formula; case; method; energy of mixing from SnPtS2Se2 and SnPtS2Te2 as such sheets [meV/atom]
ordered SnPtS2Te1.5Se0.5; two-dimensional crystal; DFT (PBEsol); 2.379